SCAN gives Cd2SeTe (P3m1) a formation enthalpy of -0.57 eV per atom.

rVV10 gives B5InN5P (P3m1) a formation enthalpy of -0.17 eV per atom.